Simulation summary

compound & space group & case & method & remark & result \\
\hline
CoAsS & Pmn21 & (010) surface, 9.1 Å film & r²SCAN & - & surface energy 1.9 J/m2 \\
CuHgInTe3 & Cm, No. 8 & (0 1 0) surface plane, 11.1 Å thick film & r²SCAN & - & ionization energy 4.9 eV \\
Ru7Co & P-6m2, No. 187 & - & PBEsol & - & net moment 0.1 μB/atom \\
CaV2O5 & P21/m & Se substituting for O (next to 3 V), 1 in 20 & LDA & doubtful & calculated widest gap near the Fermi level 1.503 eV \\
MoInO4 & Cmmm, No. 65 & - & GAM & - & hole mass (harmonic mean over directions) 1.481 m_e; largest spin moment on one atom 0.954 μB \\
Pd5Ni2 & I4/mmm, No. 139 & (1 0 0) surface plane, 5.4 Å thick film & r²SCAN & - & calculated band gap 0.0 eV \\
MgSb2F8 & - & neutral missing F atom (site 1 of 3) in a sheet, 33 atoms/cell & PBEsol & - & net spin moment of the cell 1 μB; largest spin moment on one atom 0.170 μB \\
SrReF6 & Fm-3m & (110) surface, 9.2 Å film & r²SCAN & - & ionization energy 4.6 eV \\